Calculated properties

- Ta2Mn3Al (Cmmm, no. 65), under biaxial strain of +1.2% in the (001) plane: DFT (PBEsol) volume per atom 13.6 Å³/atom
- SnGePb4 (Cm, no. 8), -3% [010] uniaxial strain: DFT (r2SCAN) volume per atom 36.9 Å³/atom
- V3Co7 (C2/m): MEAM (force field) volume per atom 11.3 Å³/atom
- Ag3BiSe4 (I-42m, no. 121), under biaxial strain of +2.4% in the (001) plane: DFT (r2SCAN) volume per atom 28.5 Å³/atom